Computed values

AgCuPdO2 (P-1) by r2SCAN meta-GGA => crystal density 8.04 g/cc, signed distance to the hull of all other phases (positive above) 42 meV atom⁻¹, energy of cohesion 3.84 eV atom⁻¹, Fermi-level density of states 0.12 per eV per atom
Ag1 Ca1 Co1 F6 (C2/c, #15) by r2SCAN+U => formation enthalpy -2.60 eV atom⁻¹
CrNb5O4 (P4/mmm), (112) surface, no spin by r2SCAN meta-GGA => γ_surf 1.90 J m⁻²
Cu1 S2 Ti1 (P3m1, #156) by r2SCAN meta-GGA => K0 99 GPa